First-principles data

Task: estimate the TM result for the (100) surface of SrZn2Al2 (I4/mmm) (6.3 Å film) (remark: doubtful: it includes the strain energy of another functional's geometry).
Answer: surface energy γ 1.22 J/m^2

Q: What does r2SCAN+D3(BJ) give for a (100)-oriented Br2LiRb surface (Immm, #71) (thickness t = 10.7 Å)?
A: The surface energy γ is 0.33 J/m^2.

Task: estimate the HISS+SOC result for a (11-20)-oriented BaCu2In surface (R-3m, #166) (thickness t = 6.7 Å) (remark: doubtful: it includes the strain energy of another functional's geometry).
Answer: surface energy γ 0.80 J/m^2

Task: estimate the DFT-HSE06 result for a (100)-oriented Ag2BGaO4 surface (I-4, #82) (thickness t = 12.1 Å).
Answer: surface energy γ 1.10 J/m^2

Q: What does DFT-PBEsol give for a (001)-oriented Ca3FeN3 surface (Cmcm, #63) (thickness t = 7.4 Å)?
A: The surface energy γ is 0.88 J/m^2.

Q: What does DFT-PBEsol give for a (001)-oriented Pt2W surface (Cmcm, #63) (thickness t = 9.0 Å)?
A: The surface energy γ is 2.34 J/m^2.

Q: What does PET-OMat-S (machine-learned potential) give for a (100)-oriented Au5Cu4Ga2 surface (C2/m, #12) (thickness t = 8.6 Å)?
A: The surface energy γ is 1.01 J/m^2.

Task: estimate the DFT-PBEsol result for a (001)-oriented CaP2Pd4 surface (P42/mnm, #136) (thickness t = 7.4 Å).
Answer: surface energy γ 1.50 J/m^2

Q: What does DFT-PBEsol give for the (110) surface of AuAg5 (P4/mmm) (8.2 Å film)?
A: The surface energy γ is 1.16 J/m^2.

Task: estimate the MACE-MPA-0 (machine-learned potential) result for a (100)-oriented Ag2NiZn5 surface (I4/mmm, #139) (thickness t = 10.0 Å).
Answer: surface energy γ 0.95 J/m^2

Q: What does DFT-r2SCAN give for the (001) surface of BaSn2O3 (Imma) (15.4 Å film)?
A: The surface energy γ is 0.27 J/m^2.

Q: What does r2SCAN+SOC give for a (11-20)-oriented AgLa2Si3 surface (P-6m2, #187) (thickness t = 8.4 Å) (remark: doubtful: it includes the strain energy of another functional's geometry)?
A: The surface energy γ is 1.05 J/m^2.